Compound, Space group, Theory, NN H–O separation [Å], NN C–H separation [Å], NN C–O separation [Å]
C15H30O4, P1, r2SCAN+rVV10, 0.97, 1.09, 1.42